Relaxed structures from a DFT study of interstitial H near the interface of Al2O3 on Ge(001)

They can include metastable forms and reference structures, such as a clean host or a free molecule. Learned potentials proposed many of the starting structures, and made any amorphous part.

A periodic cell (Al52Ge96H5O90, net moment 1 μB), relaxed in r2SCAN:
243
Lattice="11.3521 0 0 0 11.3521 0 0.9681 0.4424 29.8057" pbc="T T T"
O 8.508 8.738 0.068
Ge 5.009 10.571 0.413
Ge 2.045 1.955 0.513
Ge 4.383 4.227 0.48
Ge 7.461 1.42 0.679
Ge 10.578 4.875 0.726
Ge 1.061 6.533 0.811
Ge 7.445 7.436 0.828
Ge 9.863 9.699 0.873
Ge 3.341 0.316 1.882
Ge 5.962 2.931 1.91
Ge 0.28 3.029 1.912
Ge 3.064 5.733 1.954
Ge 5.817 8.797 1.97
Ge 8.835 5.849 2.099
Ge 0.225 8.463 2.068
Ge 8.756 0.059 2.178
Ge 1.74 10.114 3.209
Ge 4.452 7.251 3.327
Ge 10.265 1.547 3.379
Ge 7.323 4.404 3.363
Ge 4.62 1.593 3.494
Ge 1.745 4.298 3.462
Ge 7.32 9.997 3.537
Ge 10.174 7.225 3.622
Ge 0.349 0.129 4.76
Ge 8.787 2.973 4.772
Ge 5.921 5.851 4.77
Ge 3.071 8.681 4.754
Ge 5.967 0.128 4.904
Ge 3.146 2.937 4.904
Ge 0.303 5.741 4.868
Ge 8.755 8.643 4.971
Ge 4.548 4.424 6.249
Ge 10.201 4.351 6.249
Ge 1.689 7.239 6.235
Ge 4.503 10.047 6.238
Ge 10.242 10.103 6.246
Ge 1.714 1.503 6.277
Ge 7.404 1.562 6.268
Ge 7.327 7.191 6.299
Ge 8.83 0.155 7.684
Ge 0.271 2.943 7.654
Ge 5.964 2.99 7.665
Ge 3.121 5.828 7.662
Ge 8.796 5.778 7.666
Ge 0.266 8.643 7.664
Ge 5.925 8.651 7.67
Ge 3.128 11.449 7.685
Ge 4.543 1.543 9.088
Ge 10.229 1.562 9.119
Ge 1.693 4.377 9.069
Ge 7.401 4.37 9.096
Ge 4.527 7.238 9.092
Ge 10.198 7.211 9.098
Ge 1.695 10.044 9.083
Ge 7.373 10.07 9.078
Ge 6 0.167 10.519
Ge 3.084 2.935 10.5
Ge 8.796 2.959 10.535
Ge 5.98 5.821 10.457
Ge 11.651 5.802 10.51
Ge 3.091 8.629 10.5
Ge 8.781 8.647 10.507
Ge 11.669 11.492 10.489
Ge 4.553 4.388 11.814
Ge 10.255 4.347 11.937
Ge 7.349 7.219 11.937
Ge 4.504 10.084 11.86
Ge 10.224 10.108 11.869
Ge 1.679 1.522 12.002
Ge 7.415 1.557 12.008
Ge 1.694 7.235 11.963
Ge 5.939 3.057 13.303
Ge 3.18 5.765 13.259
Ge 8.825 5.785 13.305
Ge 5.866 8.668 13.287
Ge 11.661 8.785 13.311
Ge 3.146 11.441 13.389
Ge 8.959 11.524 13.391
Ge 11.546 2.869 13.461
Ge 10.254 7.297 14.633
Ge 7.332 10.13 14.579
Ge 4.654 1.507 14.725
Ge 1.813 4.294 14.657
Ge 7.471 4.326 14.774
Ge 4.486 7.204 14.752
Ge 1.649 10.15 14.909
Ge 10.133 1.594 15.149
Ge 11.793 5.885 15.84
Ge 8.563 8.552 15.905
Ge 6.456 0.528 15.986
Ge 6.3 6.082 15.972
Ge 3.132 2.793 16.137
Ge 2.804 8.375 16.147
Ge 7.983 2.479 16.372
Ge 0.619 0.449 16.547
O 7.519 7.279 16.676
O 1.503 7.082 16.842
H 11.039 5.228 17.011
O 1.828 1.903 17.192
O 6.413 3.163 17.385
O 9.059 9.566 17.394
H 9.976 9.946 17.433
H 5.941 11.496 17.361
O 3.614 9.14 17.47
O 3.618 3.59 17.657
O 5.817 5.873 17.712
O 11.465 10.797 17.94
O 8.729 2.323 18.08
O 6.528 9.159 18.223
Al 5.273 4.245 18.395
Al 1.867 3.17 18.596
Al 1.011 6.762 18.596
Al 6.598 7.334 18.562
Al 4.812 9.206 18.692
O 1.707 5.101 18.826
Al 7.069 2.443 18.985
O 11.43 3.067 19.009
Al 8.271 9.358 19.078
O 5.776 1.332 19.244
O 1.276 8.324 19.232
O 10.762 6.211 19.334
O 8.14 7.563 19.402
Al 11.701 9.771 19.411
Al 9.874 2.24 19.552
O 5.071 7.703 19.579
O 6.635 3.989 19.737
O 4.388 4.802 19.83
O 10.04 9.158 19.807
O 4.471 10.424 19.927
Al 11.216 4.587 20.051
O 7.688 10.686 20.078
O 2.515 3.035 20.245
Al 9.798 7.422 20.337
Al 6.011 11.357 20.25
O 8.11 1.908 20.37
Al 2.733 4.944 20.351
O 10.265 0.701 20.554
O 9.778 3.756 20.7
O 1.362 10.74 20.654
Al 5.639 4.441 21.143
O 2.973 6.592 21.101
Al 3.104 10.5 21.085
O 1.073 4.988 21.297
Al 4.54 7.517 21.276
Al 8.54 0.341 21.38
Al 8.417 3.14 21.628
Al 11.62 0.466 21.66
O 5.664 6.144 21.701
O 11.169 7.4 21.718
O 8.782 6.981 21.82
Al 2.733 2.411 21.889
Al 1.405 6.638 21.932
O 3.452 0.668 22.022
O 3.512 9.015 22
O 6.27 11.562 22.018
O 4.577 3.319 22.075
O 6.257 8.531 22.107
O 0.97 1.916 22.328
Al 7.08 6.991 22.294
O 7.267 4.231 22.35
O 8.834 1.69 22.595
O 8.505 10.351 22.686
Al 4.904 0.615 23.085
Al 10.043 7.112 23.062
Al 6.765 9.878 23.131
O 11.28 10.896 23.151
O 2.581 3.267 23.509
O 1.706 6.738 23.597
Al 4.302 3.474 23.827
Al 3.844 9.078 23.764
O 5.107 10.383 23.868
O 7.402 6.452 23.959
Al 9.767 10.261 23.989
Al 0.901 2.707 24.067
Al 7.113 4.598 24.112
O 10.384 5.79 24.23
O 10.001 8.463 24.181
O 4.822 1.841 24.333
Al 8.864 1.848 24.312
O 10.295 2.907 24.446
O 4.437 7.601 24.365
O 5.308 4.788 24.532
O 7.367 2.775 24.581
O 2.581 10.024 24.643
Al 1.046 10.925 24.57
Al 12.13 5.934 24.73
O 7.135 9.126 24.844
O 9.019 11.575 25.007
O 1.318 1.244 25.063
O 0.879 4.251 25.19
Al 9.931 4.415 25.405
Al 4.894 6.356 25.439
Al 7.643 7.474 25.385
O 11.2 10.081 25.581
O 8.153 4.726 25.685
Al 10.715 8.262 25.948
Al 5.166 1.475 26.076
O 12.01 6.984 26.148
O 6.572 11.734 26.193
Al 7.297 3.253 26.342
Al 6.418 9.976 26.288
O 9.046 7.64 26.417
Al 3.237 10.146 26.374
O 3.717 0.577 26.469
O 6.332 6.891 26.47
O 2.761 3.098 26.664
O 3.759 5.883 26.711
Al 8.386 11.68 26.75
Al 2.122 1.443 26.787
O 5.65 2.988 26.831
O 8.509 2.154 26.91
Al 0.909 3.843 26.967
O 2.749 8.506 26.965
O 4.871 9.593 26.952
O 10.448 4.066 27.058
O 1.682 10.968 27.227
Al 2.135 6.834 27.277
O 7.913 9.958 27.333
Al 11.254 10.579 27.447
O 11.927 2.172 27.496
Al 3.463 4.353 27.617
O 9.974 11.749 27.591
O 10.711 8.912 27.658
Al 10.133 2.283 27.776
O 1.773 5.091 27.873
Al 8.981 8.663 27.963
Al 6.386 6.819 28.28
Al 3.872 8.608 28.44
O 6.214 5.181 28.862
O 7.993 7.443 28.896
H 5.538 10.528 28.864
O 2.601 1.356 28.97
O 2.542 7.325 28.976
Al 2.123 11.034 29.001
O 5.244 7.791 29.07
H 10.959 5.047 29.16
O 11.759 10.793 29.31
O 9.593 2.606 29.435
O 3.943 3.765 29.36
O 3.292 9.92 29.454
O 7.309 0.744 29.644

A periodic cell (Al52Ge96H5O90, charge +1), relaxed in r2SCAN:
243
Lattice="11.3521 0 0 0 11.3521 0 0.9681 0.4424 29.8057" pbc="T T T"
O 8.521 8.734 0.086
Ge 5.027 10.566 0.4
Ge 2.064 1.949 0.509
Ge 4.403 4.219 0.478
Ge 7.476 1.413 0.675
Ge 10.595 4.869 0.712
Ge 1.076 6.527 0.81
Ge 7.463 7.428 0.839
Ge 9.88 9.694 0.878
Ge 3.361 0.307 1.87
Ge 5.977 2.92 1.905
Ge 0.298 3.024 1.895
Ge 3.083 5.728 1.943
Ge 5.831 8.793 1.96
Ge 8.857 5.838 2.092
Ge 0.244 8.457 2.065
Ge 8.772 0.053 2.173
Ge 1.762 10.109 3.192
Ge 7.347 4.393 3.348
Ge 4.471 7.245 3.31
Ge 10.29 1.54 3.358
Ge 1.764 4.29 3.443
Ge 4.639 1.581 3.483
Ge 7.337 9.989 3.522
Ge 10.195 7.215 3.611
Ge 0.368 0.119 4.742
Ge 5.941 5.841 4.748
Ge 3.087 8.671 4.733
Ge 8.812 2.958 4.751
Ge 0.324 5.729 4.849
Ge 5.988 0.116 4.889
Ge 3.166 2.931 4.883
Ge 8.777 8.636 4.95
Ge 1.738 1.496 6.249
Ge 7.433 1.549 6.239
Ge 10.228 4.335 6.223
Ge 4.571 4.415 6.223
Ge 1.711 7.23 6.206
Ge 4.522 10.034 6.211
Ge 10.263 10.094 6.222
Ge 7.351 7.182 6.268
Ge 0.294 2.927 7.634
Ge 5.995 2.977 7.627
Ge 3.145 5.823 7.629
Ge 8.811 5.757 7.629
Ge 0.288 8.63 7.632
Ge 5.938 8.629 7.638
Ge 8.848 0.139 7.66
Ge 3.148 11.438 7.654
Ge 4.578 1.531 9.038
Ge 1.73 4.366 9.029
Ge 10.22 7.185 9.045
Ge 1.718 10.033 9.043
Ge 7.378 10.051 9.037
Ge 10.252 1.543 9.088
Ge 7.416 4.363 9.061
Ge 4.549 7.221 9.066
Ge 5.993 5.795 10.441
Ge 8.781 8.605 10.44
Ge 3.145 2.933 10.451
Ge 8.811 2.949 10.491
Ge 11.663 5.77 10.462
Ge 3.119 8.624 10.463
Ge 0.345 11.474 10.454
Ge 5.992 11.487 10.486
Ge 4.592 4.366 11.824
Ge 10.223 10.056 11.768
Ge 1.749 1.52 11.918
Ge 7.419 1.541 11.933
Ge 10.285 4.312 11.893
Ge 1.73 7.2 11.884
Ge 7.359 7.198 11.905
Ge 4.506 10.069 11.858
Ge 3.175 5.743 13.246
Ge 11.655 8.717 13.202
Ge 5.955 2.984 13.32
Ge 8.861 5.763 13.262
Ge 5.881 8.649 13.279
Ge 8.986 11.52 13.268
Ge 11.583 2.799 13.381
Ge 3.115 11.421 13.379
Ge 7.386 10.137 14.507
Ge 1.791 4.278 14.627
Ge 10.27 7.28 14.589
Ge 7.526 4.304 14.728
Ge 4.466 7.207 14.73
Ge 4.605 1.485 14.757
Ge 1.391 10.277 14.791
Ge 10.463 1.222 14.997
Ge 11.766 5.865 15.833
Ge 8.589 8.553 15.854
Ge 6.43 0.447 15.958
Ge 6.324 6.078 15.983
Ge 2.68 8.406 16.102
Ge 3.131 2.874 16.166
Ge 7.846 2.461 16.464
O 7.542 7.288 16.596
O 1.423 7.099 16.849
H 10.999 5.203 16.991
O 1.796 2.093 17.228
Ge 1.779 11.381 17.325
H 5.976 11.388 17.345
O 6.415 3.158 17.395
O 9.071 9.531 17.389
H 9.972 9.92 17.41
O 3.558 9.06 17.451
O 3.705 3.715 17.609
O 5.875 5.88 17.731
O 8.705 2.279 18.092
O 11.669 10.776 18.136
O 6.487 9.124 18.225
Al 5.268 4.279 18.418
Al 1.789 3.255 18.635
Al 0.977 6.74 18.615
Al 6.555 7.328 18.637
Al 4.757 9.175 18.688
O 1.73 5.123 18.821
Al 7.045 2.413 19.033
O 11.379 3.108 19.076
Al 8.265 9.336 19.079
O 5.769 1.278 19.21
O 1.285 8.254 19.339
O 10.724 6.187 19.352
O 8.118 7.546 19.413
Al 9.853 2.225 19.592
O 5.03 7.695 19.609
Al 11.701 9.69 19.557
O 6.603 3.964 19.743
O 10.015 9.125 19.833
O 4.387 4.825 19.854
O 4.428 10.406 19.918
Al 11.141 4.59 20.133
O 7.676 10.659 20.077
O 2.506 3.057 20.25
Al 5.991 11.316 20.243
O 8.086 1.89 20.401
Al 2.731 4.963 20.372
Al 9.767 7.397 20.363
O 10.245 0.69 20.59
O 9.726 3.743 20.764
O 1.351 10.692 20.765
Al 3.102 10.489 21.135
Al 5.627 4.435 21.169
O 2.978 6.581 21.159
O 1.054 5.008 21.302
Al 4.535 7.514 21.325
Al 8.506 11.664 21.409
Al 11.598 0.466 21.703
Al 8.383 3.103 21.685
O 5.667 6.137 21.716
O 11.144 7.401 21.729
O 8.767 6.956 21.841
Al 2.73 2.417 21.895
Al 1.392 6.659 21.944
O 3.458 0.673 22.03
O 3.52 9.007 22.031
O 6.264 11.551 22.006
O 4.562 3.308 22.084
O 6.249 8.518 22.124
O 0.964 1.921 22.336
Al 7.072 6.98 22.325
O 7.23 4.207 22.374
O 8.8 1.655 22.632
O 8.489 10.328 22.71
Al 4.911 0.616 23.092
Al 10.032 7.105 23.086
Al 6.757 9.855 23.16
O 11.255 10.902 23.188
O 2.574 3.266 23.518
O 1.671 6.766 23.613
Al 4.293 3.468 23.843
Al 3.843 9.075 23.793
O 5.109 10.384 23.88
O 7.397 6.44 23.983
Al 9.752 10.25 24.02
Al 0.898 2.704 24.081
Al 7.102 4.586 24.139
O 10.374 5.78 24.247
O 9.99 8.454 24.203
O 4.827 1.837 24.343
Al 8.858 1.834 24.35
O 4.442 7.591 24.369
O 10.287 2.898 24.459
O 5.3 4.781 24.547
O 7.364 2.769 24.61
Al 1.038 10.918 24.594
Al 12.121 5.93 24.744
O 2.579 10.022 24.657
O 7.131 9.113 24.867
O 9.009 11.559 25.038
O 1.317 1.239 25.073
O 0.877 4.247 25.198
Al 9.926 4.407 25.422
Al 7.648 7.462 25.408
Al 4.898 6.351 25.452
O 11.198 10.069 25.603
O 8.148 4.722 25.71
Al 10.719 8.252 25.97
Al 5.168 1.471 26.089
O 12.009 6.97 26.17
O 6.571 11.729 26.221
Al 6.422 9.97 26.311
Al 7.295 3.251 26.373
O 9.05 7.632 26.439
Al 3.236 10.141 26.388
O 3.72 0.57 26.476
O 6.333 6.886 26.486
O 2.768 3.092 26.66
O 3.764 5.877 26.72
Al 2.127 1.438 26.792
Al 8.384 11.674 26.784
O 8.513 2.15 26.93
O 5.644 2.986 26.851
Al 0.916 3.839 26.976
O 2.754 8.497 26.968
O 4.873 9.586 26.968
O 10.455 4.06 27.071
O 1.686 10.962 27.235
Al 2.143 6.823 27.284
O 7.914 9.95 27.357
O 11.937 2.167 27.506
Al 11.258 10.572 27.463
Al 3.48 4.339 27.615
O 9.979 11.744 27.613
O 10.717 8.904 27.68
Al 10.144 2.279 27.787
O 1.787 5.078 27.885
Al 8.988 8.656 27.98
Al 6.396 6.814 28.294
Al 3.883 8.601 28.444
O 6.239 5.171 28.865
O 8.004 7.436 28.912
H 5.546 10.523 28.855
O 2.616 1.35 28.97
O 2.554 7.32 28.979
Al 2.135 11.029 29.005
H 10.97 5.05 29.149
O 5.252 7.782 29.086
O 11.773 10.792 29.32
O 9.611 2.611 29.447
O 3.963 3.757 29.364
O 3.303 9.913 29.46
O 7.328 0.739 29.635

A periodic cell (Al52Ge96H5O90, charge +1), relaxed in r2SCAN:
243
Lattice="11.3521 0 0 0 11.3521 0 0.9681 0.4424 29.8057" pbc="T T T"
O 8.524 8.746 0.078
Ge 5.019 10.574 0.416
Ge 2.059 1.958 0.517
Ge 4.396 4.233 0.48
Ge 7.475 1.426 0.681
Ge 10.593 4.884 0.728
Ge 1.076 6.544 0.812
Ge 7.461 7.445 0.829
Ge 9.878 9.71 0.872
Ge 3.356 0.322 1.887
Ge 5.977 2.939 1.914
Ge 0.298 3.04 1.913
Ge 3.08 5.744 1.954
Ge 5.832 8.804 1.972
Ge 8.851 5.859 2.101
Ge 0.241 8.476 2.071
Ge 8.774 0.07 2.183
Ge 1.758 10.128 3.215
Ge 4.47 7.261 3.329
Ge 10.285 1.56 3.381
Ge 7.341 4.414 3.366
Ge 4.637 1.599 3.496
Ge 1.761 4.31 3.461
Ge 7.336 10.007 3.536
Ge 10.19 7.236 3.621
Ge 0.366 0.143 4.771
Ge 8.804 2.982 4.778
Ge 5.938 5.861 4.776
Ge 3.086 8.69 4.758
Ge 5.985 0.136 4.906
Ge 3.164 2.95 4.901
Ge 0.319 5.752 4.867
Ge 8.774 8.655 4.97
Ge 4.563 4.434 6.25
Ge 1.703 7.25 6.234
Ge 4.522 10.059 6.239
Ge 10.258 10.114 6.247
Ge 1.736 1.525 6.284
Ge 7.421 1.571 6.269
Ge 10.219 4.366 6.252
Ge 7.347 7.207 6.302
Ge 8.845 0.164 7.685
Ge 0.284 2.959 7.667
Ge 5.981 3 7.662
Ge 3.136 5.841 7.659
Ge 8.809 5.788 7.672
Ge 0.281 8.653 7.662
Ge 5.939 8.661 7.676
Ge 3.144 11.459 7.691
Ge 4.567 1.555 9.088
Ge 10.242 1.571 9.119
Ge 1.71 4.403 9.076
Ge 7.41 4.381 9.096
Ge 4.54 7.245 9.093
Ge 10.213 7.227 9.1
Ge 1.708 10.053 9.08
Ge 7.391 10.079 9.081
Ge 6.012 0.17 10.524
Ge 3.101 2.945 10.495
Ge 8.807 2.97 10.53
Ge 5.991 5.83 10.46
Ge 11.656 5.82 10.525
Ge 3.104 8.64 10.496
Ge 8.787 8.648 10.517
Ge 11.678 11.493 10.486
Ge 4.563 4.4 11.816
Ge 10.254 4.361 11.935
Ge 7.354 7.218 11.949
Ge 4.525 10.08 11.857
Ge 10.231 10.117 11.868
Ge 1.693 1.527 11.98
Ge 7.433 1.568 12.003
Ge 1.707 7.264 11.972
Ge 5.94 3.054 13.302
Ge 3.177 5.767 13.267
Ge 8.836 5.791 13.321
Ge 5.878 8.674 13.3
Ge 11.624 8.769 13.335
Ge 11.561 2.873 13.426
Ge 3.161 11.449 13.363
Ge 8.945 11.511 13.393
Ge 7.359 10.099 14.607
Ge 4.663 1.491 14.715
Ge 1.793 4.296 14.652
Ge 10.21 7.314 14.686
Ge 7.46 4.335 14.769
Ge 4.489 7.207 14.75
Ge 1.694 10.129 14.879
Ge 10.094 1.662 15.096
Ge 11.771 5.883 15.84
Ge 6.449 0.494 15.985
Ge 6.281 6.072 15.985
Ge 8.573 8.587 16.029
Ge 3.098 2.749 16.103
Ge 2.802 8.351 16.166
Ge 0.586 0.469 16.406
Ge 7.9 2.492 16.381
O 7.489 7.254 16.689
O 1.502 7.066 16.84
H 11.038 5.211 17.014
O 1.761 1.793 17.117
O 6.355 3.14 17.376
O 9.125 9.547 17.407
H 5.94 11.53 17.381
O 3.572 9.153 17.483
H 10.492 10.342 17.61
O 3.542 3.499 17.656
O 5.776 5.85 17.71
O 11.382 10.757 17.906
O 8.69 2.323 18.056
O 6.492 9.147 18.202
Al 5.243 4.224 18.398
Al 1.842 3.133 18.587
Al 0.997 6.737 18.596
Al 6.587 7.33 18.555
Al 4.791 9.185 18.693
O 1.681 5.07 18.819
Al 7.041 2.417 18.989
O 11.408 3.038 18.974
Al 8.3 9.357 19.014
O 5.765 1.287 19.222
O 1.287 8.301 19.22
O 10.749 6.196 19.328
O 8.133 7.561 19.389
Al 9.848 2.226 19.539
Al 11.692 9.704 19.492
O 5.051 7.68 19.572
O 6.602 3.965 19.723
O 4.356 4.769 19.82
O 10.044 9.139 19.85
O 4.458 10.402 19.928
Al 11.204 4.567 20.034
O 7.694 10.661 20.052
O 2.487 2.996 20.234
Al 6.013 11.313 20.234
Al 2.707 4.913 20.349
Al 9.768 7.399 20.337
O 8.1 1.893 20.358
O 10.258 0.683 20.527
O 1.353 10.728 20.642
O 9.766 3.736 20.678
Al 5.622 4.421 21.14
O 2.952 6.566 21.088
Al 3.102 10.483 21.091
O 1.056 4.957 21.289
Al 4.521 7.494 21.271
Al 8.522 11.664 21.37
Al 8.414 3.119 21.625
Al 11.6 0.462 21.655
O 5.649 6.122 21.689
O 11.161 7.371 21.714
O 8.768 6.952 21.817
Al 2.721 2.39 21.887
Al 1.392 6.605 21.934
O 3.444 0.65 22.02
O 3.496 8.991 21.996
O 6.275 11.548 21.997
O 4.557 3.3 22.065
O 6.245 8.511 22.102
O 0.957 1.904 22.322
O 7.255 4.208 22.338
Al 7.065 6.971 22.29
O 8.839 1.667 22.58
O 8.498 10.33 22.68
Al 4.909 0.602 23.072
Al 10.032 7.092 23.06
Al 6.761 9.852 23.129
O 11.276 10.877 23.139
O 2.57 3.249 23.503
O 1.71 6.709 23.594
Al 4.292 3.46 23.823
Al 3.842 9.061 23.76
O 5.106 10.369 23.852
O 7.393 6.435 23.955
Al 9.762 10.242 23.982
Al 0.89 2.696 24.064
Al 7.109 4.579 24.105
O 10.381 5.776 24.23
O 9.997 8.447 24.175
O 4.825 1.828 24.32
Al 8.866 1.831 24.3
O 10.293 2.894 24.436
O 4.439 7.587 24.363
O 5.303 4.772 24.524
O 7.372 2.759 24.572
O 2.582 10.011 24.637
Al 1.044 10.909 24.559
Al 12.128 5.919 24.732
O 7.133 9.11 24.842
O 9.022 11.56 24.998
O 1.313 1.228 25.051
O 0.875 4.236 25.19
Al 9.93 4.4 25.403
Al 4.897 6.341 25.436
Al 7.644 7.457 25.381
O 11.204 10.065 25.575
O 8.151 4.711 25.678
Al 10.718 8.249 25.945
Al 5.169 1.464 26.065
O 12.015 6.973 26.148
O 6.575 11.724 26.184
Al 7.299 3.238 26.337
Al 6.421 9.965 26.285
O 9.047 7.63 26.414
Al 3.239 10.136 26.368
O 3.718 0.568 26.457
O 6.335 6.88 26.471
O 2.766 3.088 26.658
O 3.764 5.872 26.712
Al 8.39 11.67 26.742
Al 2.122 1.434 26.764
O 5.651 2.977 26.823
O 8.511 2.142 26.911
Al 0.911 3.834 26.968
O 2.755 8.497 26.963
O 4.875 9.589 26.956
O 10.45 4.053 27.057
O 1.688 10.962 27.224
Al 2.142 6.825 27.275
O 7.915 9.952 27.331
Al 11.261 10.569 27.441
O 11.934 2.159 27.49
Al 3.47 4.34 27.612
O 9.979 11.738 27.584
O 10.715 8.903 27.656
Al 10.139 2.27 27.771
O 1.779 5.079 27.874
Al 8.985 8.658 27.954
Al 6.395 6.818 28.281
Al 3.882 8.606 28.436
O 6.235 5.179 28.869
O 8.003 7.447 28.903
H 5.545 10.529 28.869
O 2.61 1.355 28.984
O 2.552 7.319 28.976
Al 2.133 11.034 28.996
O 5.252 7.787 29.074
H 10.972 5.056 29.164
O 11.769 10.792 29.306
O 9.609 2.6 29.434
O 3.958 3.766 29.366
O 3.298 9.915 29.455
O 7.318 0.749 29.659
